compound	symmetry	system	method	remark	result
Ba$_{4}$Li$_{3}$AgCu$_{4}$As$_{8}$	I-42m	-	PBEsol	-	average DOS within approximately ±0.4 eV of the Fermi level 0.372 states/eV per atom; polycrystalline shear modulus in the Voigt-Reuss-Hill approximation 36.13 GPa; E$_{VRH}$ 90.96 GPa; mixing enthalpy with respect to P4/nmm BaAgCuAs$_{2}$ and P4/nmm BaLiCuAs$_{2}$ -7.688 meV/atom; Poisson's ratio (Voigt–Reuss–Hill average) 0.259; longitudinal sound velocity v$_{l}$ (polycrystalline) 4.207 km s⁻¹
Mn$_{3}$GaC	R-3m	mercury-for-gallium substitution (Hg$_{Ga}$), on 1 of 7 sublattice sites	r²SCAN+rVV10	-	average DOS within approximately ±0.4 eV of the Fermi level 0.458 states/eV per atom; spin polarisation in the vicinity of the Fermi level -30.16 %; total magnetic moment per cell 68.56 μB; maximum local spin moment 3.179 μB
Ti4Ni3	R-3	Hf substituting for Ti (site 1 of 3), 1 in 16	PBEsol	-	average DOS within approximately ±0.4 eV of the Fermi level 1.299 states/eV per atom
Y4Ga3Al	Pmm2	neutral Al interstitial, 32-atom cell	PBEsol	doubtful: a label or description may not fit the structure that was computed	average DOS within approximately ±0.4 eV of the Fermi level 0.807 states/eV per atom
Mg$_{3}$HfNi$_{4}$	P4/mmm	neutral magnesium-site vacancy (V$_{Mg}$) (next to 1 Hf, 5 Mg and 8 Ni), 32-site supercell	HSE06	-	average DOS within approximately ±0.4 eV of the Fermi level 0.462 states/eV per atom
TiVRhGa	F-43m	-	PBEsol	doubtful: the moment doesn't fit the electron count, so bands are partly filled on this k-mesh	average DOS within approximately ±0.4 eV of the Fermi level 0.419 states/eV per atom; spin polarisation in the vicinity of the Fermi level -56.72 %; maximum local spin moment 2.214 μB
Hf$_{3}$Rh$_{2}$In$_{3}$	P-62m	iron-for-rhodium substitution (Fe$_{Rh}$), on 1 of 6 sublattice sites	PBEsol	-	average DOS within approximately ±0.4 eV of the Fermi level 0.486 states/eV per atom
HfTa$_{3}$V$_{4}$C$_{8}$	Pm	tungsten-for-vanadium substitution (W$_{V}$) (site 2 of 4), on 1 of 8 sublattice sites	HISS	-	average DOS within approximately ±0.4 eV of the Fermi level 0.291 states/eV per atom
Pt$_{2}$Ni$_{2}$GeSi	P4mm	cobalt-for-nickel substitution (Co$_{Ni}$), on 1 of 8 sublattice sites	r²SCAN+rVV10	-	average DOS within approximately ±0.4 eV of the Fermi level 0.217 states/eV per atom
Ca$_{2}$Mg$_{3}$Ag	P6$_{3}$/mmc	lead-for-silver substitution (Pb$_{Ag}$), on 1 of 6 sublattice sites	r2SCAN	-	average DOS within approximately ±0.4 eV of the Fermi level 0.556 states/eV per atom
TaNbV$_{2}$N$_{4}$	P-6m2	hafnium-for-tantalum substitution (Hf$_{Ta}$), on 1 of 4 sublattice sites	HSE06	-	average DOS within approximately ±0.4 eV of the Fermi level 0.223 states/eV per atom
VAl$_{12}$	Im-3	-	PBEsol	-	average DOS within approximately ±0.4 eV of the Fermi level 0.526 states/eV per atom
MgPt$_{5}$P	P4/mmm	arsenic-for-phosphorus substitution (As$_{P}$), on 1 of 4 sublattice sites	OFR2	-	average DOS within approximately ±0.4 eV of the Fermi level 0.421 states/eV per atom
MoPt2-type WPt$_{2}$	-	tin-for-platinum substitution (Sn$_{Pt}$), on 1 of 18 sublattice sites	r²SCAN+SOC	-	average DOS within approximately ±0.4 eV of the Fermi level 0.524 states/eV per atom
Mg$_{6}$CrNiO$_{8}$	P4/mmm	neutral oxygen-site vacancy (V$_{O}$) (next to 1 Cr, 4 Mg and 1 Ni), 32-site supercell	r2SCAN	-	average DOS within approximately ±0.4 eV of the Fermi level 0.111 states/eV per atom; spin polarisation in the vicinity of the Fermi level -28.61 %; total magnetic moment per cell 10.11 μB; maximum local spin moment 3.164 μB
Co$_{5}$Pd	P4/mmm	-	PBEsol	-	average DOS within approximately ±0.4 eV of the Fermi level 1.064 states/eV per atom; spin polarisation in the vicinity of the Fermi level -69.05 %; maximum local spin moment 1.812 μB
Ti$_{3}$Ga$_{2}$N	P4$_{1}$32	-	r²SCAN+SOC	-	average DOS within approximately ±0.4 eV of the Fermi level 0.683 states/eV per atom
Y3NiIn2Ga3	P31m	Cd substituting for Ga, 1 in 9	vdW-DF3-opt1	-	average DOS within approximately ±0.4 eV of the Fermi level 0.425 states/eV per atom
InGa$_{5}$N$_{5}$As	Cm	zinc-for-gallium substitution (Zn$_{Ga}$) (site 2 of 5), on 1 of 15 sublattice sites	r2SCAN	-	average DOS within approximately ±0.4 eV of the Fermi level 0.028 states/eV per atom
MnB	Cmcm	Ni substituting for Mn, 1 in 12	r2SCAN	-	average DOS within approximately ±0.4 eV of the Fermi level 0.370 states/eV per atom; spin polarisation in the vicinity of the Fermi level 0.77 %; total magnetic moment per cell 23.6 μB; maximum local spin moment 2.329 μB
Fe$_{13}$Ge$_{3}$	Pm-3m	osmium-for-iron substitution (Os$_{Fe}$) (site 2 of 4), on 1 of 26 sublattice sites	r2SCAN	-	average DOS within approximately ±0.4 eV of the Fermi level 0.688 states/eV per atom; spin polarisation in the vicinity of the Fermi level -37.49 %; total magnetic moment per cell 64.14 μB; maximum local spin moment 2.871 μB
IrGe$_{4}$	P3$_{1}$21	zirconium-for-iridium substitution (Zr$_{Ir}$), on 1 of 6 sublattice sites	r2SCAN	-	average DOS within approximately ±0.4 eV of the Fermi level 0.296 states/eV per atom
BaNi$_{2}$SnSb	P4/nmm	-	r²SCAN+SOC	-	average DOS within approximately ±0.4 eV of the Fermi level 0.671 states/eV per atom
CaVB$_{4}$	P6/mmm	-	SOGGA	-	average DOS within approximately ±0.4 eV of the Fermi level 0.332 states/eV per atom
Nb$_{2}$WSeS$_{5}$	Cm	-	HSE06+D3(BJ)	-	average DOS within approximately ±0.4 eV of the Fermi level 0.251 states/eV per atom
Ti$_{2}$Sn	P6$_{3}$/mmc	silicon-for-titanium substitution (Si$_{Ti}$) (11-fold site), on 1 of 24 sublattice sites	HSE06	-	average DOS within approximately ±0.4 eV of the Fermi level 0.493 states/eV per atom
V7Ge	Pm-3	As substituting for Ge, 1 in 4	r2SCAN	-	average DOS within approximately ±0.4 eV of the Fermi level 0.948 states/eV per atom
ScAg$_{5}$	P4/mmm	zinc-for-silver substitution (Zn$_{Ag}$) (next to 9 Ag and 1 Sc), on 1 of 20 sublattice sites	optB88-vdW	-	average DOS within approximately ±0.4 eV of the Fermi level 0.458 states/eV per atom
InGa$_{3}$N$_{2}$As$_{2}$	Pm	selenium-for-arsenic substitution (Se$_{As}$) (next to 3 Ga and 1 In), on 1 of 8 sublattice sites	HSE06	-	average DOS within approximately ±0.4 eV of the Fermi level 0.057 states/eV per atom
Ta$_{4}$VMoC$_{4}$	P-1	neutral carbon-site vacancy (v$_{C}$) (next to 1 Mo, 3 Ta and 2 V), 30-site supercell	r²SCAN+SOC	-	average DOS within approximately ±0.4 eV of the Fermi level 0.422 states/eV per atom
La$_{6}$Cu$_{3}$Zn$_{10}$In$_{2}$Ga$_{9}$	P2	close dopant pair	HSE06	doubtful: the average over energy may be far from the value at the Fermi level itself, and can even change the other way	average DOS within approximately ±0.4 eV of the Fermi level 0.307 states/eV per atom
MoPt$_{5}$Cu$_{4}$	P4/mmm	palladium-for-platinum substitution (Pd$_{Pt}$) (site 2 of 3), 20% Pd doping	HISS	-	average DOS within approximately ±0.4 eV of the Fermi level 0.425 states/eV per atom